Calculated properties

Compound & Theory & Remark & Log10 of the forward rate constant in s⁻¹ (200 °C, per site at unit coverages) & Log10 of the forward rate constant in s⁻¹ (300 °C, per site at unit coverages) & Log10 of the forward rate constant in s⁻¹ (400 °C, per site at unit coverages) & Log10 of the backward rate constant in s⁻¹ (300 °C, per site at unit coverages) \\
\hline
the reaction cyclo[CH(O)CHCHCHCHCH]* + O* → cyclo[CCH(O)CHCHCHCH]* + OH* on Mo(111) & harmonic transition-state theory on optB88-vdW//rev-vdW-DF2 & the same calculation in rev-vdW-DF2 missed its lab check on barriers & -1.5 & 1.1 & 3.0 & 4.2 \\